Computed values

Al₄PdTi₃ (#123) was studied in r2SCAN meta-GGA, where its depth of absorption at 30.4 nm by TDDFT equals 15.5 nm, its depth of absorption at 58.4 nm by TDDFT equals 30.5 nm, its reflectance at 30.4 nm by TDDFT equals 0.62 % and its reflectance at 58.4 nm by TDDFT equals 4.85 %.

Within r2SCAN meta-GGA, MgGd₃O (#221) is found to have a depth of absorption at 30.4 nm by TDDFT of 19.7 nm, a depth of absorption at 58.4 nm by TDDFT of 27.8 nm, a reflectance at 30.4 nm by TDDFT of 1.12 % and a reflectance at 58.4 nm by TDDFT of 0.88 %.

MoTiN₂ (#194) was studied in r2SCAN meta-GGA, where its depth of absorption at 30.4 nm by TDDFT equals 9.9 nm, its depth of absorption at 58.4 nm by TDDFT equals 5.2 nm, its reflectance at 30.4 nm by TDDFT equals 1.45 % and its reflectance at 58.4 nm by TDDFT equals 21.3 %.

V₄La₁₁O₂₆ (#2) was studied in r2SCAN meta-GGA, where its depth of absorption at 30.4 nm by TDDFT equals 21.5 nm, its depth of absorption at 58.4 nm by TDDFT equals 9.9 nm, its reflectance at 30.4 nm by TDDFT equals 1.35 % and its reflectance at 58.4 nm by TDDFT equals 5 %.

Within r2SCAN meta-GGA, D019 Fe3Sn (P63/mmc) is found to have a depth of absorption at 30.4 nm by TDDFT of 17.5 nm, a depth of absorption at 58.4 nm by TDDFT of 13.5 nm, a reflectance at 30.4 nm by TDDFT of 0.59 % and a reflectance at 58.4 nm by TDDFT of 6.3 %.

Within r2SCAN meta-GGA, Hf₅N₂ (#15) is found to have a depth of absorption at 30.4 nm by TDDFT of 4.9 nm, a depth of absorption at 58.4 nm by TDDFT of 16.7 nm, a reflectance at 30.4 nm by TDDFT of 5.62 % and a reflectance at 58.4 nm by TDDFT of 8.1 %.

Zr₂MnSe₄ (#12) was studied in r2SCAN meta-GGA, where its depth of absorption at 30.4 nm by TDDFT equals 18.2 nm, its depth of absorption at 58.4 nm by TDDFT equals 19.8 nm, its reflectance at 30.4 nm by TDDFT equals 0.91 % and its reflectance at 58.4 nm by TDDFT equals 8.6 %.

Within r2SCAN meta-GGA, AlSiCN (#156) is found to have a depth of absorption at 30.4 nm by TDDFT of 43.0 nm, a depth of absorption at 58.4 nm by TDDFT of 10.0 nm, a reflectance at 30.4 nm by TDDFT of 0.74 % and a reflectance at 58.4 nm by TDDFT of 32.6 %.

Within r2SCAN meta-GGA, In2AlP3 (I-4m2) is found to have a depth of absorption at 30.4 nm by TDDFT of 48.0 nm, a depth of absorption at 58.4 nm by TDDFT of 33.8 nm, a reflectance at 30.4 nm by TDDFT of 0.10 % and a reflectance at 58.4 nm by TDDFT of 2.8 %.

Within r2SCAN meta-GGA, cesium hexachlororuthenate(IV) (#225) is found to have a depth of absorption at 30.4 nm by TDDFT of 105.4 nm, a depth of absorption at 58.4 nm by TDDFT of 8.5 nm, a reflectance at 30.4 nm by TDDFT of 0.41 %, a reflectance at 58.4 nm by TDDFT of 14.8 % and a depth of absorption at 30.4 nm over that at 58.4 nm of 12.4.

Within r2SCAN meta-GGA, PtSiSb (#61) is found to have a depth of absorption at 30.4 nm by TDDFT of 21.4 nm, a depth of absorption at 58.4 nm by TDDFT of 18.0 nm, a reflectance at 30.4 nm by TDDFT of 0.46 % and a reflectance at 58.4 nm by TDDFT of 8.2 %.

Within r2SCAN meta-GGA, RuCrP (#62) is found to have a depth of absorption at 30.4 nm by TDDFT of 28.6 nm, a depth of absorption at 58.4 nm by TDDFT of 7.4 nm, a reflectance at 30.4 nm by TDDFT of 0.38 % and a reflectance at 58.4 nm by TDDFT of 26.8 %.